| Crystal | System | Method | Remark | Result |
|---|---|---|---|---|
| a-SiO₂ slab with 4.1 surface OH per nm² | bis(hexafluoroacetylacetonato)copper adsorbed, supercell area of 2.90 nm² | transition-state theory on rev-vdW-DF2//r2SCAN+rVV10 | not checked against measurements; one patch of a glass that a learned potential made; the slab has a lower form | activation energy for molecular desorption from the Arrhenius equation at 250 °C 0.99 eV; 150 °C rate constant for desorption as the intact molecule, as log10(k/s⁻¹) 6.8; 250 °C rate constant for desorption as the intact molecule, as log10(k/s⁻¹) 9.1; 350 °C rate constant for desorption as the intact molecule, as log10(k/s⁻¹) 10.6; 450 °C rate constant for desorption as the intact molecule, as log10(k/s⁻¹) 11.7 |
| bare TiN(100) | tris(cyclopentadienyl)lanthanum adsorbed on a full inhibitor layer of aniline (bound by aniline → C6H6N* + ½ H2; 4.5 per nm²), 1.78 nm² cell | transition-state theory on optB88-vdW//r2SCAN+rVV10 | not checked against measurements; its electronic state is in doubt; with estimated vibrations | activation energy for molecular desorption from the Arrhenius equation at 250 °C 0.88 eV; 150 °C rate constant for desorption as the intact molecule, as log10(k/s⁻¹) 7.1; 250 °C rate constant for desorption as the intact molecule, as log10(k/s⁻¹) 9.1; 350 °C rate constant for desorption as the intact molecule, as log10(k/s⁻¹) 10.4 |
| a-HfO₂ slab with 6.7 surface OH per nm² | bis(ethylbenzene)molybdenum adsorbed, supercell area of 1.19 nm² | transition-state theory on r2SCAN+rVV10 | not checked against measurements; crowded by its periodic images; one patch of a glass that a learned potential made | activation energy for molecular desorption from the Arrhenius equation at 250 °C 1.28 eV; log10 of the desorption prefactor of the molecularly adsorbed species in s⁻¹ at 250 °C 17.8; 150 °C rate constant for desorption as the intact molecule, as log10(k/s⁻¹) 2.6; 250 °C rate constant for desorption as the intact molecule, as log10(k/s⁻¹) 5.5; 350 °C rate constant for desorption as the intact molecule, as log10(k/s⁻¹) 7.5; 450 °C rate constant for desorption as the intact molecule, as log10(k/s⁻¹) 8.9 |
| bare Ru(0001) slab | HfI4 adsorbed on a full inhibitor layer of bis(dimethylamino)dimethylsilane (bound by SiMe2(NMe2)2 → SiC6H17N2* + ½ H2; 1.9 per nm²), less one molecule per cell,, supercell area of 1.57 nm² | transition-state theory on rev-vdW-DF2//r2SCAN+rVV10 | not checked against measurements; with estimated vibrations | activation energy for molecular desorption from the Arrhenius equation at 250 °C 3.70 eV; 150 °C rate constant for desorption as the intact molecule, as log10(k/s⁻¹) -25.5; 250 °C rate constant for desorption as the intact molecule, as log10(k/s⁻¹) -17.1; 350 °C rate constant for desorption as the intact molecule, as log10(k/s⁻¹) -11.4 |
| bare Cu(100) slab | bis(ethylcyclopentadienyl)ruthenium adsorbed on a full inhibitor layer of aniline (bound by aniline → C6H6N* + ½ H2; 3.9 per nm²), less one molecule per cell,, supercell area of 1.01 nm² | transition-state theory on r2SCAN+rVV10 | not checked against measurements; crowded by its periodic images; with estimated vibrations | activation energy for molecular desorption from the Arrhenius equation at 250 °C 0.84 eV; log10 of the desorption prefactor of the molecularly adsorbed species in s⁻¹ at 250 °C 18.2; 150 °C rate constant for desorption as the intact molecule, as log10(k/s⁻¹) 8.2; 250 °C rate constant for desorption as the intact molecule, as log10(k/s⁻¹) 10.1; 350 °C rate constant for desorption as the intact molecule, as log10(k/s⁻¹) 11.4 |
| bare cubic TaN(100), distorted | tetraisopropoxohafnium adsorbed, 1.54 nm² cell | transition-state theory on optB88-vdW//r2SCAN+rVV10 | not checked against measurements; a structure isn't fully relaxed; its electronic state is in doubt; the ideal slab's distortion is peculiar to this cell | activation energy for molecular desorption from the Arrhenius equation at 250 °C 4.43 eV; 150 °C rate constant for desorption as the intact molecule, as log10(k/s⁻¹) -29.7; 250 °C rate constant for desorption as the intact molecule, as log10(k/s⁻¹) -19.5; 350 °C rate constant for desorption as the intact molecule, as log10(k/s⁻¹) -12.7; 450 °C rate constant for desorption as the intact molecule, as log10(k/s⁻¹) -7.8 |
| amorphous Al₂O₃ with 7.2 OH per nm² after the reaction O-H* + Ru(C₆H₆)(chd) → O-Ru(C₆H₆)(chd·H)* | H2 adsorbed, supercell area of 1.11 nm² | transition-state theory on r2SCAN+rVV10 | not checked against measurements; one patch of a glass that a learned potential made; the slab has a lower form | activation energy for molecular desorption from the Arrhenius equation at 250 °C 0.03 eV; log10 of the desorption prefactor of the molecularly adsorbed species in s⁻¹ at 250 °C 13.1; 150 °C rate constant for desorption as the intact molecule, as log10(k/s⁻¹) 12.7; 250 °C rate constant for desorption as the intact molecule, as log10(k/s⁻¹) 12.8; 350 °C rate constant for desorption as the intact molecule, as log10(k/s⁻¹) 12.9; 450 °C rate constant for desorption as the intact molecule, as log10(k/s⁻¹) 12.9 |
| bare W(110) slab | pentakis(dimethylamido)tantalum adsorbed on a full inhibitor layer of aniline (bound by aniline → C6H6N* + ½ H2; 2.7 per nm²), less one molecule per cell,, supercell area of 1.48 nm² | transition-state theory on optB88-vdW//r2SCAN+rVV10 | not checked against measurements; with estimated vibrations | activation energy for molecular desorption from the Arrhenius equation at 250 °C 1.13 eV; 150 °C rate constant for desorption as the intact molecule, as log10(k/s⁻¹) 6.2; 250 °C rate constant for desorption as the intact molecule, as log10(k/s⁻¹) 8.8; 350 °C rate constant for desorption as the intact molecule, as log10(k/s⁻¹) 10.5 |